SrZn2AlSi in I4mm, neutral vacancy on the Sr sublattice (V_{Sr}), calculated in a cell of 25 atoms by DFT-r2SCAN → density of states within about 0.4 eV of the Fermi level 0.277 states/eV per atom
CuGePSe in R3m, Bi substituting for Se, 1 in 13 by DFT-HSE06 → density of states within about 0.4 eV of the Fermi level 0.167 states/eV per atom
BaPd2Al3 in P6/mmm, Ag substituting for Pd, 1 in 12 by DFT (LDA) → density of states within about 0.4 eV of the Fermi level 0.604 states/eV per atom
VRu3Ge2 (101) surface in P4/mmm, film thickness 8.5 Å by DFT-PBEsol → net moment 0.0 μB/atom
Rb2UO4 (100) surface in I4/mmm, film thickness 8.7 Å by DFT-HSE06 → electron affinity 1.2 eV
HfTiNi2Si8 in P1, neutral vacancy on the Si sublattice (V_{Si}) (site 1 of 8), 36-atom simulation cell, with respect to the elemental phases by DFT-r2SCAN (remark: doubtful: a label or description may not fit the structure that was computed) → defect formation energy 0.6 eV
chalcopyrite CdSiP2, Na atom occupying a Cd lattice site (Na_{Cd}), 1 out of 8 by DFT-r2SCAN → substitution energy 1.1 eV
Ag2Al6As3PTe4 in Fmm2 by DFT-PBEsol → mean electron mass 0.38 m_e